Calculated properties

We ran r2SCAN+rVV10+SOC on monoclinic FeAsS₄ (No. 12) (remark: not the ground state) and found that its total magnetic moment per atom is 0.17 Bohr magnetons per atom.

When VAu3 (I4/mmm) is calculated with HSE (remark: not the ground state), the total magnetic moment per atom is 0.68 Bohr magnetons per atom.

When tetragonal Pd₂Ni intermetallic (No. 139) (+3% uniaxial strain along [001], other dimensions held) is calculated with vdW-DF-C09, the total magnetic moment per atom is 0.48 Bohr magnetons per atom.

We ran optPBE-vdW on LaRhCo2 (R-3m) and found that its total magnetic moment per atom is 0.48 Bohr magnetons per atom.

We ran GGA-PBEsol on rhombohedral LaFeO3 (R-3c) (-1% uniaxial strain along [0001]) and found that its total magnetic moment per atom is 0.58 Bohr magnetons per atom. Experiment gives unstrained LaFeO3 (orthorhombic perovskite, Pnma) a saturation moment per atom of 0.0088 μB (single crystal, in a saturating field, weak ferromagnetic moment of canted antiferromagnet, bulk).

When orthorhombic Al₃VO₄Cl₄ (No. 42) (on the lattice of Sc3VO4Cl4) is calculated with HSE06+D3(BJ), the total magnetic moment per atom is 0.17 Bohr magnetons per atom.

We ran BEEF-vdW on monoclinic CuNiGe₃O₈ (No. 8) (-0.75% biaxial strain in the (100) plane) (remark: doubtful: the cell isn't fully relaxed) and found that its total magnetic moment per atom is 0.23 Bohr magnetons per atom.

When L12 CrNi₃ (-1% uniaxial strain along [001]) is calculated with LAK, the total magnetic moment per atom is 1.08 Bohr magnetons per atom.

We ran DFT-LDA on Heusler MnCo₂Si (+1% biaxial strain in the (001) plane, other dimensions held) and found that its total magnetic moment per atom is 1.25 Bohr magnetons per atom. Measurements on unstrained MnCo2Si (Fm-3m) find a saturation moment per atom of 1.27 μB.

We ran r2SCAN+D3(BJ) on monoclinic OsHBr₆ (No. 12) and found that its total magnetic moment per atom is 0.00 Bohr magnetons per atom.

We ran r²SCAN on YMnRuGe2 (F222) and found that its total magnetic moment per atom is 0.58 Bohr magnetons per atom.

We ran DFT-LDA on tetragonal magnesium iron nickel carbide MgFeNi₂C (No. 123) (-0.5% uniaxial strain along [100]) and found that its total magnetic moment per atom is 0.00 Bohr magnetons per atom.

When Mn3FeAg2Al6 (I4mm) is calculated with r²SCAN (remark: doubtful: the cell isn't fully relaxed), the total magnetic moment per atom is 0.88 Bohr magnetons per atom.

When tetragonal Sr₄CoAu intermetallic (No. 123) is calculated with r2SCAN+SOC, the total magnetic moment per atom is 0.14 Bohr magnetons per atom.

When trigonal Co₃Ag₂Ni₃ intermetallic (No. 156) is calculated with DFT-LDA, the total magnetic moment per atom is 0.82 Bohr magnetons per atom.

We ran MS-PBEl on trigonal HgMnSeTe (No. 156) (remark: not the ground state) and found that its total magnetic moment per atom is 1.25 Bohr magnetons per atom.